At the GGA-PBE level, InGaPAs (R3m) shows a cell volume per atom of 25.1 Å^3/atom.